LDA run on SeS2 (space group C2) (remark: doubtful: it includes the strain energy of another functional's geometry) finished: enthalpy of mixing ΔH_mix with respect to pure P3121 selenium and P3121 sulfur = 20.47 meV atom⁻¹